Simulation summary

pristine CoSi2(111) terminated by a complete Si–Co–Si triple layer, surface Si atom (bonded to 3 Co and 3 Si, and to O of the adsorbate; 0.1 Å below the adsorbate-free surface's top heavy atom) beside intact adsorbed tBuOH, coverage 0.91 per nm²; RPBE ΔSCF on r²SCAN+rVV10 geometries (remark: its lab check passed, but had no case like this); core-level Si 2p3/2 binding energy (from the Fermi level, calibrated to one measured line): 99.72 eV; core-level Si 2p3/2 binding-energy shift (relative to the substrate's own line): 0.23 eV
pre-reaction complex of the gas-phase silylation InF3 + SiHCl3 → In(SiCl3)F2 + HF, singlet; PW6B95-D3(BJ)//ωB97X-D3(BJ) (remark: not checked against measurements); enthalpy at 298 K relative to the separated reactants: -46.8 kJ/mol
S-site-doped 2H-MoS2 (P63/mmc) with an atomic ratio Sb/(S + Sb) of 2.08% (7.7×10²⁰ cm⁻³), bulk layered crystal, periodic array of neutral dopants, at the undoped r2SCAN+rVV10 lattice, no spin-orbit coupling; r²SCAN on r²SCAN+rVV10 geometries (remark: not checked against measurements); Fermi level below the valence band edge: 0.344 eV; Fermi level below the conduction band edge: 1.302 eV
baddeleyite (ZrO2), C(O)–Hf(Zr) center, charge +3, spin 1/2, on the O site with 3 Zr at a mean 2.09 Å, about C1 symmetry; DD-PBE0 on HSE06 geometries; net spin on all the C atoms: 0.52 electrons; net spin on all the Hf atoms: 0.05 electrons; net spin on all the O atoms: 0.29 electrons; net spin on all the Zr atoms: 0.14 electrons
SiC in P63mc, cleavage on the (0001) plane, wurtzite structure, cut between atomic planes 1.90 Å apart, with Si outermost on one side and C on the other; r²SCAN; rigid separation energy (at a rigid opening of 1.05 Å): 4.986 J/m²; rigid separation energy (at a rigid opening of 1.4 Å): 6.276 J/m²; rigid separation energy (at a rigid opening of 1.9 Å): 7.046 J/m²; rigid separation energy (at a rigid opening of 2.6 Å): 7.409 J/m²; rigid separation energy (at a rigid opening of 3.6 Å): 7.545 J/m²
alpha-Al2O3, Cr(Al) center, charge -2, spin 5/2, about C3 symmetry, nucleus: O with 4 Al at 1.86 to 1.98 Å, 2.99 Å from the atom with the most spin, mean of 3 alike; r²SCAN on HSE06 geometries; quadrupole coupling eQVzz/h of ¹⁷O: 2.17 MHz; net spin on the atom (in its Voronoi cell): 0.033 electrons
amorphous In-Ga oxide (In:Ga = 1:2), Ga atom (bonded to 4 O; to 5 O without the defect; 3.25 Å from the defect) at an O vacancy (charge 0; the missing O was bonded to 1 In and 3 Ga; nearest metals Ga at 1.6 Å, Ga at 1.7 Å, Ga at 2.3 Å, In at 2.7 Å and Ga at 3.2 Å); r²SCAN (remark: not checked against measurements; a learned potential made the glass; with the core hole its sign may differ); initial-state Ga 1s binding-energy shift (relative to its element's mean in the defect-free film): -0.06 eV; initial-state Ga 1s binding-energy shift (relative to the same atom without the defect): -0.12 eV
single Br atom on free-standing monolayer 1H-MoS2 with two S vacancies, one per face, as close together as possible, where it lands; RPBE-D3(0) on r²SCAN+rVV10 geometries; net spin moment: 1 μB